Computed values

Zn7S2Se2Te3 (R3m) | HSE | calculated VBM–CBM gap 1.32 eV
FePd6Sb (P4/mmm) | GGA-PBEsol | formation energy from the elements -0.24 eV per atom